- ordered Ga$_{0.5}$Al$_{0.5}$Sb [P$\bar{4}$m2, tetragonal], yttrium incorporated on the gallium sublattice, an ordered alloy: HSE nearest-neighbour Y–Sb distance, charge state 0 2.93 Å, distance of the Y atom from the lattice site, charge 0 0.07 Å